alpha-aluminium oxide, Si_Al-N_O, most favourable atomic arrangement for each defect charge | DD-r2SCAN (remark: not checked against measurements) | relaxation volume (charge state +1, electron reservoir at the VBM): -0.3 Å3 | ΔV_rel (q = +1, EF = EC): 7.7 Å3
CuAu-type In0.5Ga0.5As, v_As-Zn_Ga, alloy with ordered site occupancies, energetically preferred defect structure taken separately for each charge | r2SCAN meta-GGA (remark: not checked against measurements) | defect relaxation volume for q = 0: -12.5 Å3 | slope of the defect formation energy versus biaxial strain in the (001) plane (tensile positive) for charge state 0: 80 meV/% | minimum strain derivative of the defect formation energy over orientations, uniaxial tension along [100] of the tetragonal cell, charge state 0: -26 meV/% | max. dE_f/dε over orientations (uniaxial stress ∥ [100], tetragonal cell, tensile ε > 0, q = 0): 104 meV/%
c-boron nitride, Au_i, in the energetically most favorable arrangement on its migration route | r2SCAN meta-GGA (remark: not checked against measurements) | relaxation volume (charge state -1, electron reservoir at the VBM): 27.3 Å3 | ΔV_rel (q = -1, EF = EC): 26.7 Å3
monoclinic hafnium dioxide (P2_1/c, monoclinic), Cu_i-Zr_Hf, most favourable atomic arrangement for each defect charge | r2SCAN meta-GGA (remark: not checked against measurements) | relaxation volume (charge state +1, electron reservoir at the VBM): 6.6 Å3 | ΔV_rel (q = +1, EF = EC): 7.4 Å3 | biaxial strain coefficient of the formation energy ((001) plane, tensile strain positive) in charge state +1, Fermi energy at the valence-band maximum: -118 meV/% | strain derivative of the defect formation energy under uniaxial tension along [100], charge state +1, Fermi level at the VBM: -9 meV/%
ZnO (zinc(II) oxide), Sn_Zn-Si_Zn, most favourable atomic arrangement for each defect charge | DD-r2SCAN (remark: not checked against measurements) | relaxation volume (charge state +2, electron reservoir at the VBM): 10.1 Å3 | ΔV_rel (q = +2, EF = EC): 15.0 Å3 | biaxial strain coefficient of the formation energy ((001) plane, tensile strain positive) in charge state +2, Fermi energy at the valence-band maximum: -66 meV/% | strain sensitivity of the defect formation energy under [100] uniaxial tensile stress, signed minimum over orientations (q = +2, Fermi level at VBM): -33 meV/% | max. dE_f/dε over orientations (uniaxial stress ∥ [100], tensile ε > 0, q = +2, EF = E_VBM): 11 meV/%
Si (elemental silicon), F_i-Au_Si, most favourable atomic arrangement for each defect charge | DD-r2SCAN | relaxation volume (charge state -1, electron reservoir at the VBM): 15.6 Å3 | ΔV_rel (q = -1, EF = EC): 18.4 Å3 | lowest (most negative or least positive) strain derivative of the formation energy among defect orientations, (001) biaxial tension, charge state -1, Fermi level at the valence band maximum: -125 meV/% | maximum dE_f/dε over defect orientations for biaxial tensile strain in the (001) plane, q = -1, EF at the VBM: -121 meV/% | strain sensitivity of the defect formation energy under [110] uniaxial tensile stress, signed minimum over orientations (q = -1, Fermi level at VBM): -123 meV/% | max. dE_f/dε over orientations (uniaxial stress ∥ [110], tensile ε > 0, q = -1, EF = E_VBM): 10 meV/%
V2N (divanadium nitride) (P-31m, trigonal), B_i, other low-energy B position, 6 V + 2 N coordination, distance to nearest ideal V site 1.96 Å | r2SCAN meta-GGA (remark: rough, from a coarse k-mesh) | relaxation volume ΔV_rel: 6.1 Å3
GaAs (gallium(III) arsenide), Li_i-Zn_Ga, most favourable atomic arrangement for each defect charge | DD-r2SCAN | defect relaxation volume for q = 0: 6.9 Å3 | (dE_f/dε_∥)_min over orientations, (001) biaxial strain, tension positive, q = 0: -39 meV/% | max. slope of formation energy vs. (001) biaxial tensile strain across orientational variants of the defect, charge 0: -36 meV/% | rate of change of the formation energy with uniaxial-stress tensile strain along [110], q = 0, lowest value over orientations: -21 meV/% | maximum ∂E_form/∂ε over orientations, uniaxial tension along [110] with lateral relaxation, charge state 0: -18 meV/%
AlN (aluminium nitride), Ti_Al-Ca_Al, most favourable atomic arrangement for each defect charge | DD-r2SCAN (remark: not checked against measurements) | relaxation volume (charge state +1, electron reservoir at the VBM): 14.7 Å3 | ΔV_rel (q = +1, EF = EC): 21.7 Å3 | biaxial strain coefficient of the formation energy ((001) plane, tensile strain positive) in charge state +1, Fermi energy at the valence-band maximum: -266 meV/% | strain sensitivity of the defect formation energy under [100] uniaxial tensile stress, signed minimum over orientations (q = +1, Fermi level at VBM): -107 meV/% | max. dE_f/dε over orientations (uniaxial stress ∥ [100], tensile ε > 0, q = +1, EF = E_VBM): -88 meV/%
bixbyite yttrium(III) oxide, Ga_i, in the energetically most favorable arrangement on its migration route | r2SCAN meta-GGA (remark: not checked against measurements) | relaxation volume (charge state +3, electron reservoir at the VBM): 16.4 Å3 | ΔV_rel (q = +3, EF = EC): 29.4 Å3
wurtzite BeO (P63mc), B on Be's site next to Li on Be's site, in its lowest form at each charge | HSE06 hybrid DFT (remark: not checked against measurements) | defect relaxation volume for q = 0: 1.8 Å3 | slope of the defect formation energy versus biaxial strain in the (001) plane (tensile positive) for charge state 0: -58 meV/% | rate of change of the formation energy with uniaxial-stress tensile strain along [100], q = 0, lowest value over orientations: -36 meV/% | maximum ∂E_form/∂ε over orientations, uniaxial tension along [100] with lateral relaxation, charge state 0: -15 meV/%
m-zirconium oxide, N_O-N_O, most favourable atomic arrangement for each defect charge | r2SCAN meta-GGA (remark: the spin is unsure; not checked against measurements) | relaxation volume (charge state +2, electron reservoir at the VBM): 4.4 Å3 | ΔV_rel (q = +2, EF = EC): 4.6 Å3
4H-SiC (P63mc), B on Si's site next to a vacancy of Si, in its lowest form at each charge | r2SCAN meta-GGA (remark: the spin is unsure; the pair may not be bound; not checked against measurements) | relaxation volume (charge state -2, electron reservoir at the VBM): -3.5 Å3 | ΔV_rel (q = -2, EF = EC): -4.2 Å3 | biaxial strain coefficient of the formation energy ((001) plane, tensile strain positive) in charge state -2, Fermi energy at the valence-band maximum: 142 meV/% | strain sensitivity of the defect formation energy under [100] uniaxial tensile stress, signed minimum over orientations (q = -2, Fermi level at VBM): 30 meV/% | max. dE_f/dε over orientations (uniaxial stress ∥ [100], tensile ε > 0, q = -2, EF = E_VBM): 84 meV/%
YSi (yttrium monosilicide) (Cmcm, orthorhombic), v_Y-O_i, in a hole beside the vacant site | r2SCAN meta-GGA (remark: probably only metastable against splitting into two defects) | defect relaxation volume (192-site supercell): 5.0 Å3 | d_min(defect–Y): 2.14 Å | d(O–vac): 2.52 Å | Q_Bader(O), defect atom: -1.36 e
GaP (gallium(III) phosphide), Si_Ga-Si_Ga, most favourable atomic arrangement for each defect charge | HSE06 hybrid DFT (remark: the pair may not be bound; not checked against measurements) | relaxation volume (charge state +2, electron reservoir at the VBM): -5.5 Å3 | ΔV_rel (q = +2, EF = EC): -11.9 Å3 | lowest (most negative or least positive) strain derivative of the formation energy among defect orientations, (001) biaxial tension, charge state +2, Fermi level at the valence band maximum: 32 meV/% | maximum dE_f/dε over defect orientations for biaxial tensile strain in the (001) plane, q = +2, EF at the VBM: 39 meV/% | strain sensitivity of the defect formation energy under [110] uniaxial tensile stress, signed minimum over orientations (q = +2, Fermi level at VBM): 16 meV/% | max. dE_f/dε over orientations (uniaxial stress ∥ [110], tensile ε > 0, q = +2, EF = E_VBM): 20 meV/%
hexagonal lanthanum(III) oxide, Ge_La-Ge_La, most favourable atomic arrangement for each defect charge | HSE06 hybrid DFT (remark: not checked against measurements) | relaxation volume (charge state -2, electron reservoir at the VBM): 12.8 Å3 | ΔV_rel (q = -2, EF = EC): 11.1 Å3 | biaxial strain coefficient of the formation energy ((001) plane, tensile strain positive) in charge state -2, Fermi energy at the valence-band maximum: -83 meV/% | strain sensitivity of the defect formation energy under [100] uniaxial tensile stress, signed minimum over orientations (q = -2, Fermi level at VBM): -76 meV/% | max. dE_f/dε over orientations (uniaxial stress ∥ [100], tensile ε > 0, q = -2, EF = E_VBM): 45 meV/%
GaN (gallium(III) nitride), Fe_i, in the energetically most favorable arrangement on its migration route | DFT (PBEsol) (remark: a rival form or path lies close; not checked against measurements) | relaxation volume (charge state +1, electron reservoir at the VBM): 14.9 Å3 | ΔV_rel (q = +1, EF = EC): 20.5 Å3
ZnSe (zinc(II) selenide), In_Zn-Cl_Se, most favourable atomic arrangement for each defect charge | r2SCAN meta-GGA (remark: not checked against measurements) | defect relaxation volume for q = 0: 11.9 Å3 | (dE_f/dε_∥)_min over orientations, (001) biaxial strain, tension positive, q = 0: -79 meV/% | max. slope of formation energy vs. (001) biaxial tensile strain across orientational variants of the defect, charge 0: 37 meV/% | rate of change of the formation energy with uniaxial-stress tensile strain along [110], q = 0, lowest value over orientations: -43 meV/% | maximum ∂E_form/∂ε over orientations, uniaxial tension along [110] with lateral relaxation, charge state 0: 56 meV/%
MoSi2 (moly disilicide) (I4/mmm, tetragonal), sulfur hopping between interstitial positions, at the highest saddle for in-plane diffusion in (001), S coordinated by 2 Si and 3 Mo, host Si displaced off lattice sites | r2SCAN meta-GGA (remark: rough, from a coarse k-mesh) | relaxation volume ΔV_rel: 24.5 Å3
Ge (germanium), Se_Ge, most favourable atomic arrangement for each defect charge | r2SCAN meta-GGA | defect relaxation volume for q = 0: 15.9 Å3 | slope of the defect formation energy versus biaxial strain in the (001) plane (tensile positive) for charge state 0: -93 meV/% | ∂E_form/∂ε for [110] uniaxial loading with free lateral relaxation, tensile strain positive, charge 0: -45 meV/%
cuprite dicopper oxide, N_O-N_O, most favourable atomic arrangement for each defect charge | r2SCAN meta-GGA (remark: the spin is unsure; not checked against measurements) | relaxation volume (charge state +1, electron reservoir at the VBM): -2.5 Å3 | ΔV_rel (q = +1, EF = EC): 0.4 Å3
anatase TiO2 (I41/amd), interstitial Hf, in the lowest form on its migration path | r2SCAN meta-GGA (remark: not checked against measurements) | relaxation volume (charge state +4, electron reservoir at the VBM): 25.6 Å3 | ΔV_rel (q = +4, EF = EC): 23.4 Å3
Al5Mo (R-3c), interstitial O next to a vacancy of Al, vacancy on the 18e Al site | r2SCAN meta-GGA | defect relaxation volume (192-site supercell): 0.6 Å3 | d_min(defect–Al): 1.83 Å | d(O–vac): 1.74 Å
beta-Si3N4 (P63/m), Al on Si's site next to B on Si's site, in its lowest form at each charge | DD-r2SCAN (remark: the pair may not be bound; not checked against measurements) | relaxation volume (charge state -2, electron reservoir at the VBM): -1.8 Å3 | ΔV_rel (q = -2, EF = EC): -6.3 Å3 | biaxial strain coefficient of the formation energy ((001) plane, tensile strain positive) in charge state -2, Fermi energy at the valence-band maximum: 75 meV/% | strain sensitivity of the defect formation energy under [100] uniaxial tensile stress, signed minimum over orientations (q = -2, Fermi level at VBM): -1 meV/% | max. dE_f/dε over orientations (uniaxial stress ∥ [100], tensile ε > 0, q = -2, EF = E_VBM): 40 meV/%